Simulation summary

Crystal & Space group & Case & Theory & Result \\
\hline
TiNi3Zn2(10-10) & P-3m1, no. 164 & 10.6 Å thick film & r2SCAN meta-GGA & avg. NN distance rNN 2.404 angstrom; extent of the slab's atomic coordinates along the surface normal 9.344 angstrom; shortest interatomic contact 2.255 angstrom \\
Rb2PdI6 & I4/m & (101) surface, 12.7 Å film & DFT (PBEsol) & electron affinity (EA) 5.0 eV \\